DFT results

According to DFT (PBEsol), a (110)-oriented MgLiSn surface (F$\bar{4}$3m) (4.5 Å film) has a surface energy γ of 0.54 J/m2.
At the PET-OMat-S+D3(BJ) (machine-learned potential) level, cubic GaSb shows an E$_{form}$ of -0.09 eV per atom. When it is measured, the formation enthalpy is -41.8 kJ/mol (298 K).